{"formula": "vacuum-separated HfO2 (100) slab containing 4 cation planes and constructed from the nonpolar orthorhombic structure (space group Pbcn)", "case": "clean slab, indexed to a 4.9 × 5.7 × 5.2 Å bulk cell", "xc": "one-shot HSE06 on r²SCAN+rVV10 orbitals and geometries", "remark": "not checked against measurements; it may have no barrier to the lower form; only metastable", "surface energy per unit area (mean of both faces) [J/m^2]": 1.95, "relative energy ΔE referenced to monoclinic P21/c bulk [meV per cation]": 967.5}
{"formula": "unsupported 6-cation-layer ZrO2 (101) slab cleaved from the tetragonal P42/nmc phase", "case": "indexed with a = 3.6 Å, b = 3.6 Å, c = 5.2 Å, coverage of 2 H2O per 45 Å² on each surface", "xc": "LDA on r²SCAN+rVV10 geometries", "remark": "the same calculation in r2SCAN+rVV10 missed its lab check", "surface energy per unit area (mean of both faces, relative to the crystal and free H2O at 0 K) [J/m^2]": 0.32, "ΔE_ads per H2O vs. the bare slab (exothermic if negative) [eV]": -1.548}
{"formula": "free-standing Hf0.5Zr0.5O2 slab (parent phase: antipolar orthorhombic Pbca, orientation: (100), cation layers: 6)", "case": "indices based on a 10.0 × 5.2 × 5.1 Å unit cell, alternating Hf/Zr layers, 2 extra O (peroxo) per 27 Å² on each side", "xc": "LDA on r²SCAN+rVV10 geometries", "remark": "not checked against measurements", "surface energy per unit area (mean of both faces, relative to the crystal and free O2 at 0 K) [J/m^2]": 1.77, "energy with respect to the bulk monoclinic (P21/c) phase and isolated O2 at 0 K [meV per cation]": 515.9, "energy of the parent bulk crystal relative to the bulk monoclinic (P21/c) phase [meV per cation]": 26.8, "absolute electrostatic potential energy difference between the vacuum regions on either side of the slab [eV]": 0.01}
{"formula": "isolated slab of 5 cation layers cleaved from bulk Fm-3m fluorite CeO2 parallel to (111)", "case": "in-plane lattice constants optimized, areas taken before relaxation, unpassivated", "xc": "LDA on r²SCAN+rVV10 geometries", "remark": "not checked against measurements", "surface energy per unit area (mean of both faces) [J/m^2]": 0.89, "relative energy vs. bulk cubic Fm-3m phase [meV per cation]": 282.2, "absolute electrostatic potential energy difference between the vacuum regions on either side of the slab [eV]": 0.01}
{"formula": "free-standing (10-10) film of 5 cation layers cut from hexagonal (P-3m1) La2O3", "case": "clean slab, indexed to a 3.9 × 3.9 × 6.1 Å bulk cell", "xc": "HSE06 on r²SCAN+rVV10 geometries", "remark": "not checked against measurements", "surface energy per unit area (mean of both faces) [J/m^2]": 1.33, "energy with respect to the hexagonal (P-3m1) bulk polymorph [meV per cation]": 397.9, "absolute electrostatic potential energy difference between the vacuum regions on either side of the slab [eV]": 0.03}
{"formula": "free-standing (110) film of zinc blende GaN (F-43m) that is 10 cation layers thick", "case": "4.5 × 4.5 × 4.5 Å cell setting, 2×2 lateral supercell, uptake of 3 H2O per 57 Å² of each surface", "xc": "one-shot HSE06 on r²SCAN+rVV10 orbitals and geometries", "remark": "the same calculation in r2SCAN+rVV10 missed its lab check", "surface energy per unit area (mean of both faces, relative to the crystal and free H2O at 0 K) [J/m^2]": 0.03, "ΔE_ads per H2O vs. the bare slab (exothermic if negative) [eV]": -2.268}